compound & functional & interfacial energy [J/m2] \\
\hline
NbNi$_{3}$/6H-SiC(0001) & r2SCAN & 1.59 \\
CaGe$_{2}$/AlN(000-1) & r2SCAN & 1.40 \\
Hf$_{5}$Ga$_{3}$/GaAs(110) & r2SCAN & 0.00 \\
TaPd$_{3}$/GaP(110) & r2SCAN & 0.61 \\
VZn$_{3}$/3C-SiC(001) & r2SCAN & 2.16 \\
Au$_{3}$Zn/AlGaN$_{2}$(10-10) & r2SCAN & 1.31 \\
PtCoO$_{2}$/Ga$_{2}$AsSb(110) & r2SCAN & -1.57 \\
Rh$_{3}$Se$_{8}$/AlN(000-1) & r2SCAN & 2.05 \\
Zr$_{2}$Si/Ge(001) & r2SCAN & 0.37 \\
Ta$_{2}$Ni/SiGe(001) & r2SCAN & 0.16 \\
Al/AlGaN$_{2}$(10-10) & r2SCAN & -3.29 \\
ErAu on SiGe(110) & r2SCAN & 0.32 \\
ZrW$_{2}$/ZnO(0001) & r2SCAN & -4.06 \\
Au$_{2}$Pb/GaN(000-1) & r2SCAN & 1.17 \\
YC$_{2}$/N-terminated diamond(111) & r2SCAN & 3.65 \\
PtGe$_{2}$/ZnO(0001) & r2SCAN & 1.03 \\
α-FeSi2 on CdZnTe2(001) & r2SCAN & 1.68 \\
TiIr on InGaP2(001) & r2SCAN & 0.38 \\
ReSi/Si(111), with Pt segregation & r2SCAN & 0.29 \\
Cr on In2AsP(001) & r2SCAN & 1.10 \\
Nb$_{3}$Au$_{2}$/AlGaSb$_{2}$(001) & r2SCAN & 0.80 \\
Au$_{2}$Bi/InAlP$_{2}$(110) & r2SCAN & 0.48 \\
ScAg/GaN(10-10) & r2SCAN & -1.47 \\
Sb/AlGaAs$_{2}$(110) & r2SCAN & 0.67 \\